Computed values

With MACE-MPA-0+D3(BJ) (machine-learned potential), we obtain for a (110)-oriented surface of β-yttrium disilicate (5.4 Å thick film) a surface energy per unit area of 1.3 J m⁻².

Calculations on a (100)-oriented surface of MgZnO$_2$ (Cmmm, No. 65) (3.9 Å thick film) with GGA-PBE (remark: doubtful: it includes the strain energy of another functional's geometry) yield a surface energy per unit area of 3.0 J m⁻².

Calculations on the (110) surface of InTe (Fm-3m) (8.7 Å film) with GGA-PBEsol (remark: doubtful) yield a surface energy per unit area of 0.4 J m⁻².

With LDA, we obtain for a (110)-oriented surface of HfZrC$_2$ (P4/mmm, No. 123) (7.0 Å thick film) (remark: doubtful: it includes the strain energy of another functional's geometry) a surface energy per unit area of 2.2 J m⁻².

With r²SCAN, we obtain for a (110)-oriented surface of LiPd$_2$Sb (Fm$\bar{3}$m, No. 225) (11.3 Å thick film) (remark: doubtful: it includes the strain energy of another functional's geometry) a surface energy per unit area of 0.8 J m⁻².

With PBE+D3, we obtain for a (11$\bar{2}$0)-oriented surface of K$_4$ZnP$_2$ (R$\bar{3}$m, No. 166) (5.7 Å thick film) (remark: doubtful: it includes the strain energy of another functional's geometry) a surface energy per unit area of 0.3 J m⁻².

With r²SCAN, we obtain for the (11-20) surface of CdZnO2 (P3m1) (10.1 Å film) (remark: doubtful: it includes the strain energy of another functional's geometry) a surface energy per unit area of 0.8 J m⁻².

With LDA, we obtain for a (001)-oriented surface of calcium magnesium silicide (Pnma, No. 62) (8.2 Å thick film) (remark: doubtful: it includes the strain energy of another functional's geometry) a surface energy per unit area of 1.0 J m⁻².

Calculations on a (0001)-oriented surface of CrSn$_2$ (P6$_4$22, No. 181) (9.9 Å thick film) with SevenNet-0 (machine-learned potential) yield a surface energy per unit area of 0.3 J m⁻².

Calculations on a (11$\bar{2}$0)-oriented surface of WMoSb$_2$ (P$\bar{6}$m2, No. 187) (5.4 Å thick film) with GGA-PBE yield a surface energy per unit area of 0.7 J m⁻².

With PBEsol+D3(BJ), we obtain for a (11$\bar{2}$0)-oriented surface of ZnHgTe$_2$ (R3m, No. 160) (6.8 Å thick film) (remark: doubtful: it includes the strain energy of another functional's geometry) a surface energy per unit area of 0.5 J m⁻².

With revTPSS, we obtain for a (10$\bar{1}$0)-oriented surface of Sc$_2$GaN$_3$ (P$\bar{3}$m1, No. 164) (5.5 Å thick film) (remark: doubtful: it includes the strain energy of another functional's geometry) a surface energy per unit area of 2.2 J m⁻².